Calculated properties

According to LDA, Bi substituting for Te (site 5 of 7) in MgCd5HgTe7 (space group P1) (1 in 14) (remark: doubtful: it includes the strain energy of another functional's geometry) has a substitution energy of 1.75 eV.
According to r2SCAN, a Mo_W center in cubic WCrMn4 (space group F-43m, cubic) (substituted fraction x = 1/4) has a density of states within about 0.4 eV of the Fermi level of 1.293 states/eV per atom.
According to r2SCAN, a V_S[0] center (site 2 of 4) in trigonal HgZn3S2Se2 (space group P3m1, trigonal) (48-site supercell, all Δμ = 0 relative to the elemental phases) has a formation energy of 1.47 eV.
At the r2SCAN level, a Cl_I center (site 1 of 2) in monoclinic Ba4PbSeI2 (space group P2/m, monoclinic) (substituted fraction x = 1/8) shows a lattice constant a of 8.538 Å, a lattice constant b of 4.979 Å, a lattice constant c of 8.755 Å, a mean distance from the doped site to its 6 nearest neighbours of 3.617 Å and a change in volume per atom of -1.214 %.